DFT results

## YIn₃C₃ (P6₃/mmc)
PBEsol results
mean electron effective mass: 0.08 electron masses

## Cs6OSe2 (P-3m1), at 0.5 GPa
HSE06 results
change in volume: -3.024 %

## CClN (I4mm)
HSE06+D3 results
lattice constant a: 5.118 Å
lattice constant c: 5.654 Å
density: 1.378 g/cm³
mean distance to the nearest neighbour: 1.306 Å
shortest distance from Cl to its first shell of neighbours: 1.605 Å
longest distance from Cl to its first shell of neighbours: 1.605 Å

## Sn₂Ta₂Se₇Te (Pm)
HSE06+D3(BJ) results
density of states within about 0.4 eV of the Fermi level: 0.287 states/eV per atom

## Mo₂GaC MAX phase, under uniaxial strain of +1.5% in the [112̄0] direction
r²SCAN results
volume: 13 Å³ per atom

## SrRuCoO₆ (P312)
PBEsol results
net magnetic moment: 0.1 μB per atom

## La6As2SbBi3 (C2/m)
PET-MAD-S 1.6 (machine-learned potential) results
lowest optical phonon at the zone centre (negative if imaginary): 45.95 cm⁻¹

## V₅Mo₃ (P4/mmm), under uniaxial strain of -1.2% in the [001] direction
r²SCAN results
density of states within about 0.2 eV of the Fermi level: 1.015 states/eV per atom
energy relative to the unstrained cell: 1.556 meV/atom
uniaxial stress, positive in tension: -3.337 GPa

## Ti₃NbC₂N₂ (R3m), under uniaxial strain of -1.5% in the [112̄0] direction
GFN1-xTB (tight binding) results
energy relative to the unstrained cell: 2.079 meV/atom
uniaxial stress, positive in tension: -5.117 GPa

## Fe₄CoIn₂ (R3̄m)
MACE-MPA-0 (machine-learned potential) results
remark: without LO-TO splitting
highest zone-center phonon frequency: 227 cm⁻¹

## C₁₆H₂₄Cl₂N₂O₄ (P1̄), (001) biaxial strain, ε = +2%
HISS results
calculated band gap: 3.0 eV

## PtNi₄ (I4/m), (001) biaxial strain, ε = +1.6%
MACE-MPA-0 (machine-learned potential) results
energy relative to the unstrained cell: 4.189 meV/atom
mean in-plane stress, positive in tension: 3.348 GPa

## CuSnSb₂ (I4̄2d), (001) biaxial strain, ε = +1.5%
r²SCAN results
density of states within about 0.2 eV of the Fermi level: 0.499 states/eV per atom
energy relative to the unstrained cell: 1.651 meV/atom
mean in-plane stress, positive in tension: 0.701 GPa

## Sc₂PtCu₂ (I4/mmm), under uniaxial strain of -0.8% in the [110] direction
PBEsol results
volume: 16 Å³ per atom

## Sn₃Te₄ (C2/m)
LDA results
calculated band gap: 0.0 eV

## Ba₂Ti₁₃O₂₂ (Cmce)
MS0 results
remark: doubtful: it includes the strain energy of another functional's geometry
formation energy: -3.2 eV per atom